First-principles data

CdNiF4, thin film exposing the (010) face, thickness ≈ 10 Å, indexed as {110} in the underlying tetragonal cell / HSEsol / IP: 8.52 eV
Cs2UBr6 in Fm-3m, (111) surface, 6.4 Å film / PBEsol / IP: 4.06 eV